DFT results

An O atom (neighbours Zn at 1.85 Å (which has 3 O), Ga at 1.86 Å (4 O), In at 2.19 Å (5 O)) in amorphous InGaZnO4 of low density (4.75 g/cm³) (defect-free, quenched sample 1, 1 eV broadening, energy scale calibrated to ZnO's measured peak) was studied in r2SCAN with a full core hole (remark: not checked against measurements; a learned potential made the glass), where its O K-edge XAS peak cross-section (1st of 4 peaks) equals 1.31 Mb, its O K-edge XAS peak cross-section (peak 2 of 4) equals 0.75 Mb, its O K-edge absorption cross section at the 3rd of 4 peaks equals 0.59 Mb and its O K-edge absorption cross section at the 4th of 4 peaks equals 0.44 Mb.